Computed values

Task: estimate the r2SCAN+rVV10 result for one Cu atom on a perfect, vacancy-free 1H-MoTe$_{2}$ ML sheet (freestanding) (at the transition state for passing through).
Answer: distance from the sheet's mid-plane 2.51 Å, Bader charge of Cu 0.23 e, Hirshfeld moment of Cu 0.02 μB, net spin moment 1 μB, shortest Cu-Te distance 2.38 Å and deformation energy of the sheet 0.72 eV

Q: What does PBEsol (partly with r2SCAN force constants) + T-matrix and Boltzmann transport give for a $\mathrm{Ge_{As}}$ center in zinc-blende aluminium arsenide in F$\bar{4}$3m (charge -1, no free-carrier scattering, 1e20 defects/cm³) (remark: the same calculation in r2SCAN missed its lab check on dopants that give free carriers; the defect's scattering is probably a little low; the change in the bonds probably reaches beyond the atoms calculated)?
A: The mean phonon-defect scattering rate (0.5 THz) is 0.0027 ns⁻¹, the mean phonon-defect scattering rate (1 THz) is 0.049 ns⁻¹, the mean phonon-defect scattering rate (1.5 THz) is 0.29 ns⁻¹, the mean phonon-defect scattering rate (2 THz) is 3.7 ns⁻¹, the mean phonon-defect scattering rate (3 THz) is 21 ns⁻¹ and the mean phonon-defect scattering rate (4 THz) is 19 ns⁻¹.